Calculated properties

Within DFT-PBE, FeIr3 (Pm-3m) (remark: not the ground state) is found to have a density of 18.75 g/cm³, a mean distance to the nearest neighbour of 2.705 Å, a lattice constant a of 3.826 Å and a mean distance from the Fe site to its 12 nearest neighbours of 2.705 Å. When it is measured, the density is 19.3 g/cm³ (chengdeite, X-ray density) and a = 3.792 Å (chengdeite).
Within DFT (LDA), ordered PbS0.2Se0.8 (R3m) (remark: without LO-TO splitting) is found to have a highest zone-center phonon of 259 cm-1.
GaScAl2O6 (R3) ((11-20) in-plane biaxial strain of +0.8%) was studied in DFT-PBE, where its lattice constant c equals 13.61 Å, its density equals 4.409 g/cm³, its mean distance to the nearest neighbour equals 1.930 Å, its shortest distance from O to its first shell of neighbours equals 1.894 Å, its longest distance from O to its first shell of neighbours equals 2.213 Å and its strain normal to the (11-20) plane equals -0.604 %.
Li6BiAs (P4/mmm) was studied in DFT-PBE, where its bulk modulus equals 33 GPa.